first intermediate in the aqueous cleavage of the Si-N bond of Si(NHSiH3)(OSiH3)(OH)-NHSiH3 (a cluster model of silicon oxynitride) by HF2⁻, 3 further explicit waters, etchant at 1 mol/L, associative path; at this point: adduct by B3LYP-D4/C-PCM → Si(central)–N(leaving) bond length 1.737 Å, length of the new Si-F bond 1.782 Å, angle between the newly bound group and the leaving group at the reaction center 89 °
In-Ga-Zn oxide (amorphous, 2:2:1 metal atomic ratio), O atom (bonded to 1 In, 1 Ga and 2 Zn; 3.24 Å from the defect) at interstitial H (charge +1; as a hydroxyl; nearest metals Zn at 2.3 Å, Zn at 2.5 Å, In at 2.7 Å, Ga at 2.9 Å and Ga at 3.0 Å) by r2SCAN meta-GGA (remark: not checked against measurements; a learned potential made the glass; includes a lasting rearrangement of the glass; without the cell's charged background, about 0.2 eV higher per unit of positive charge; with the core hole its sign may differ) → initial-state O 1s binding energy relative to the average for oxygen in the defect-free film 1.02 eV, initial-state O 1s core-level binding energy shift relative to the same atom in the defect-free structure 0.19 eV
trigonal lanthanum oxide (La$_{2}$O$_{3}$) in P$\bar{3}$m1, A-type structure, in shear on (11-20) along [0001], other stresses relaxed by r2SCAN meta-GGA (remark: the indices depend on the axes' setting, which may be turned 180° about c from the usual one) → ε$_{⊥}$ (normal to the slip plane) at shear strain γ = 38.5% 7.5 %
rutile TiO$_{2}$ with 2 Al_Ti and 1 V_O per 8-f.u. cell, lowest-energy arrangement considered, -1% biaxial epitaxial strain, (110) film, space group Cm, ideal rutile axes ordered a ≤ b, single-domain state at 0 K with strain held fixed by r²SCAN+rVV10 with PBEsol's Born charges and ε∞ (remark: this method missed its lab check; r2SCAN+rVV10 missed a lab check of how strain shifts anatase's soft mode; undoped rutile TiO2 comes out much too soft) → induced OOP polarization at 1 MV/cm (dielectrically softer sense) 2.44 μC/cm², out-of-plane energy storage density at 1 MV/cm (softer polarity) 1.24 J/cm³
fragmentation of a free SeO molecule into the Se⁻ anion and atomic oxygen upon electron capture by B2GP-PLYP-D3(BJ)//ωB97X-D3(BJ) (remark: not checked against measurements) → thermochemical threshold at 0 K 2.41 eV
amorphous indium zinc oxide with an atomic In:Zn ratio of 1:2, O atom (bonded to 4 In; 3.19 Å from the defect) at interstitial H (charge +1; as a hydroxyl; nearest metals Zn at 2.4 Å, Zn at 2.6 Å, Zn at 2.6 Å, In at 2.7 Å and Zn at 2.8 Å) by r2SCAN meta-GGA (remark: such values missed their lab check; a learned potential made the glass) → ¹⁷O NMR quadrupolar coupling parameter C_Q -1.97 MHz, quadrupolar asymmetry parameter η$_{Q}$ 0.39
monoclinic zirconia in P2$_{1}$/c, $\mathrm{F_{i}}$, in the q = -1 charge state by r2SCAN meta-GGA → Bader charge on a single Zr atom at 3.6 Å from the defect centre 2.64 e, Bader charge on a single O atom at 4.1 Å from the defect centre -1.36 e, Bader charge on a single Zr atom at 4.5 Å from the defect centre 2.65 e
clean (110) surface of tungsten, reaction [C2H3O2]* + Mo(PhEt)2 → [C2H3O2]Mo(PhEt)* + PhEt (Mo(PhEt)2 = bis(ethylbenzene)molybdenum) at a full inhibitor layer of acetic acid (bound by AcOH → C2H3O2* + ½ H2; 7.4 per nm²), A = 1.48 nm², P = 10 Pa by transition-state theory on rev-vdW-DF2//r²SCAN+rVV10 (remark: not checked against measurements; from a constrained structure, not a true saddle; with estimated vibrations) → Arrhenius E$_{a}$ of the reaction from the adsorbed state at 250 °C 1.76 eV, base-10 logarithm of the unimolecular rate constant from the adsorbed state in s⁻¹ at 250 °C -5.3, log10 of the reverse rate constant in s⁻¹ at 250 °C 12.9, base-10 logarithm of the reactive sticking coefficient, 250 °C -18.8
reaction 1/2 [RuCl2(CO)3]2(g) + 2 HI(g) → Ru(s) + 3 CO(g) + I2(g) + 2 HCl(g) by optB88-vdW//rev-vdW-DF2 (remark: this method missed its lab check, putting depositions too far uphill) → electronic energy change of the reaction, ΔE 3.22 eV, ΔG$_{rxn}$ (200 °C, each gas at 1 bar) 0.66 eV, ΔG$_{rxn}$ (300 °C, each gas at 1 bar) 0.16 eV, ΔG$_{rxn}$ (400 °C, each gas at 1 bar) -0.33 eV
amorphous indium zinc oxide with an atomic In:Zn ratio of 1:1, In atom (bonded to 5 O; 3.73 Å from the defect) at interstitial H (charge -1; as H on metal; nearest metals Zn at 1.6 Å, In at 2.1 Å, In at 2.3 Å, Zn at 2.6 Å and Zn at 3.1 Å) by r2SCAN meta-GGA (remark: such values missed their lab check, which had only other elements; a learned potential made the glass; usually not the lowest form at this charge; includes a lasting rearrangement of the glass) → ¹¹⁵In C_Q 219 MHz, quadrupolar asymmetry parameter η$_{Q}$ 0.56
thin melt-and-quench SiO$_{2}$ overlayer on the (111) surface of bcc Mo, layer with 39 atoms nm⁻², mean of 2 structures, cell cross-section 155 Å² by r²SCAN + Boltzmann transport (remark: this method missed its lab check; a learned potential made the layer) → diffuse scattering fraction 1 - p (0 for specular scattering) 0.875, one surface's contribution to (ρ − ρ$_{0}$)d in a thick film 10.11 μΩ cm nm
the reaction CHCHCCC* → CHCHC* + C2* on NiSi(111) by non-spin-polarized r²SCAN+rVV10//rev-vdW-DF2 (remark: the same calculation in rev-vdW-DF2 missed its lab check; these minima needn't be the lowest) → activation barrier of the forward step, referenced to the local minimum just before the saddle point 0.844 eV, reverse activation barrier from the local minimum immediately after the transition state 1.300 eV